First-principles data

## adsorbed SiF<sub>2</sub>I<sub>2</sub> on the silicon-terminated (210) surface of HfSi (indexed with b < c < a)
rev-vdW-DF2 results
remark: an adsorbate has partly split
minimum bond length from adsorbed-species silicon to surface hafnium: 2.71 angstrom
minimum bond length from adsorbed-species iodine to surface hafnium: 3.02 angstrom
r(F–Si) within the adsorbate: 1.62 angstrom
longest intra-adsorbate Si-I bond length: 3.05 angstrom